## bond scission of adsorbed Al(CH2CHCH2)Cl that gives AlCl* and CH2CHCH2* on the Al-terminated (100) surface of NiAl
r2SCAN+rVV10//rev-vdW-DF2 results
remark: the same calculation in rev-vdW-DF2 missed its lab check; the saddle has no imaginary mode on a rigid slab; the barrier may be too low, as DFT didn't follow the whole path
intrinsic activation energy of the surface step, from the adsorbed reactant: 0.26 eV

## reaction Si2H6* → 2 SiH3* on Si-terminated tetragonal MoSi2(112) precovered with 4.0 N(CH3)2 per nm², 1.24 nm² cell
harmonic transition-state theory on r2SCAN+rVV10//rev-vdW-DF2 results
remark: the same calculation in rev-vdW-DF2 missed its lab check on clean surfaces' barriers; the barrier may be too high, as the path starts above the reactants' lowest state
log10 of the forward rate coefficient in s⁻¹ at 200 °C: -3.1
log10 of the forward rate coefficient in s⁻¹ at 300 °C: -0.7
log10 of the forward rate coefficient in s⁻¹ at 400 °C: 1.0
log10 of the reactive uptake coefficient at 300 °C, excluding site blocking by the layer: -13.2

## Br-doped InGaZnO4 (R3m, 6.25% of O sites substituted, 3.1×10²¹ cm⁻³), crystal with Ga and Zn in separate layers, periodic array of neutral dopants, site beside 1 Ga and 3 Zn, at the undoped r2SCAN lattice, site symmetry 3m, no spin-orbit coupling
r2SCAN results
remark: not checked against measurements; the structure may be peculiar to so small a cell
Bloch character of the unfolded band at the Fermi energy: 66 %
proportion of the band's wavefunction weight on Br sites at E = E_F: 1.0 %
contribution of the replaced host atom to the band at the Fermi surface before doping: 2.6 %

## amorphous InGaZnO4 of low density (5.53 g/cm³), O atom (of those within 4 Å) whose 1s level changes most at interstitial H (charge -1)
LAK ΔSCF on r2SCAN geometries results
remark: not checked against measurements; a learned potential made the glass; some sites include a lasting rearrangement of the glass; most sites probably have a lower form
O 1s binding energy shift scatter (1σ, 32 sites): 0.33 eV

## wurtzite-type AlN with magnesium substituted on 8.33% and hafnium on 8.33% of the cation sites, (0001) film at +3% biaxial strain, one quasi-random Al40Mg4Hf4N48 cell, lowest unconstrained path found for polarization reversal in 48 formula units
PBEsol results
remark: not checked against measurements
polarization switching barrier: 61.7 meV per formula unit

## dissociation of adsorbed Al(CH3)ClI into adsorbed AlClI and CH3 on the (101) surface of θ-CuAl2, Al/Cu-terminated
RPBE//rev-vdW-DF2 results
intrinsic activation energy of the surface step, from the adsorbed reactant: 0.59 eV
transition-state energy relative to the gas-phase reactant: -0.11 eV

## w-AlN, (Y_Al + Vac_N) complex, charge -2, spin 1/2, about Cs symmetry, nucleus: N with 4 Al at 1.84 to 1.97 Å, 3.73 Å from the atom with the most spin, mean of 2 alike
HSE06 results
¹⁴N HFC principal value A_ii (lowest in magnitude): 2.19 MHz
intermediate-magnitude principal value of the ¹⁴N hyperfine tensor: 2.47 MHz
principal ¹⁴N hyperfine coupling constant of largest magnitude: 4.08 MHz
core-polarization contribution to the ¹⁴N isotropic hyperfine coupling constant: -0.31 MHz

## hydroxylated bixbyite In2O3(111) substrate with 3.4 × 10¹⁴ bridging OH groups/cm², Si atom (in Cl5Si2; bonded to 2 Cl and Si, and to 2 O of the surface) of the adsorbed product of the step O-H* + Si2Cl6 → O-Si(SiCl3)Cl2* + HCl (SiCl3 = trichlorosilyl), coverage 0.56 per nm²
HSE06 ΔSCF on r2SCAN+rVV10 geometries results
remark: its lab check passed, but had no case like this; the product may have lower forms
BE(Si 2p3/2) relative to E_vac of the surface prior to adsorption (single-line experimental calibration): 106.71 eV

## a-Si3N4 with 4.3 NH2/nm² and 4.3 NH/nm², etch step (*N)2(*NH)SiF + H2O(g) → (*N)2SiF(OH)···*NH2 (H2O adding across the Si-N back bond (to *NH)), at the Si that starts bonded to F at 1.61, N at 1.70, N at 1.78 and N at 1.82 Å, 1.16 nm² cell
transition-state theory on RPBE//r2SCAN+rVV10 results
remark: r2SCAN+rVV10 missed its lab check on barriers; its edge-sharing tetrahedra may be unusually reactive; one patch of a glass that a learned potential made; one site of one small amorphous model; the surface is metastable, as it has a lower form
log base 10 of the number of barrier crossings per second per open site from the gas at 25 °C and 1 Torr: -32.8
log base 10 of the number of barrier crossings per second per open site from the gas at 250 °C and 1 Torr: -18.0
log base 10 of the number of barrier crossings per second per open site from the gas at 600 °C and 1 Torr: -10.0
log10(k/s⁻¹) for barrier crossing from the adsorbed state at 25 °C: -24.6

## the reactant complex of the gas-phase ligand exchange Co(tmeda)Cl2 + SiH3N(CH3)2 → Co(N(CH3)2)(tmeda)Cl + SiH3Cl, quartet; tmeda: tetramethylethylenediamine
ωB97X-D3(BJ) results
ΔS(298 K, 1 bar) relative to separated reactants: -206.9 J/(mol K)
q_Hirshfeld (first reactant fragment): -0.05 e
fragment spin population of reactant 1: 2.93

## reaction Ru(CH2CHCH2)2(cod)* → Ru(CH2CHCH2)(CH2CCH2)(cod)* + H* on Ru(0001) precovered with 7.5 CO per nm², 1.59 nm² cell, cod: 1,5-cyclooctadiene
r2SCAN+rVV10//rev-vdW-DF2 results
remark: the same calculation in rev-vdW-DF2 missed its lab check on clean surfaces' barriers
intrinsic activation energy of the surface step, from the adsorbed reactant: 0.57 eV

## bare Pt(111), surface Pt atom (bonded to 9 Pt, and to C of the adsorbate; 0.2 Å above the adsorbate-free surface's top heavy atom) beside intact adsorbed pyridine, coverage 0.94 per nm²
r2SCAN on r2SCAN+rVV10 geometries results
ground-state Bader charge of Pt: 0.03 e
Bader charge of Pt with the core hole (hole charge included): 0.08 e

## gas-phase ion-pair formation e⁻ + Hdmamp → CH3C(CH2)(CH3)OH⁻ + NMe2⁺ (rearranged) + e⁻, parent molecule: 1-dimethylamino-2-methyl-2-propanol
CCSD(T)//ωB97X-D3(BJ) results
remark: not checked against measurements
0 K thermochemical threshold energy: 8.49 eV

## α-AlF3(01-12), six-coordinated site, reaction Al* + F* + Zn(C2H5)2(g) → Al(C2H5)* + ZnF(C2H5)(g) at a top Al atom (originally bonded to 6 F), 1.92 nm² cell
HSE06-D3(BJ)//r2SCAN+rVV10 results
remark: not checked against measurements
energy of reaction for ligand uptake: 0.81 eV

## monoclinic HfO2 (P21/c), (Si_Hf + W_Hf) complex, charge +1, spin 1/2, about C1 symmetry, nucleus: W with 7 O at 1.91 to 2.22 Å, part of the defect and with the most spin
PBEsol on HSE06 geometries results
remark: transition-metal guests' couplings missed their lab check; the orbital term is left out, and may be large; the isotropic part lacks core polarization
b(¹⁸³W) (hyperfine tensor with A∥ = a + 2b): -33.0 MHz

## SiH3Cl on Ru/Si-terminated CsCl-type RuSi(110) precovered with 13.4 O atoms per square nanometre, 0.97 nm² cell
r2SCAN+rVV10//rev-vdW-DF2 results
remark: the same calculation in rev-vdW-DF2 missed its lab check on clean surfaces; the surface itself rearranges; the layer rearranges into a lower form than its reference; it may split as it lands; the layer has a lower arrangement that the search missed; may include a further rebuilding of the surface
E_ads (negative if bound): -0.38 eV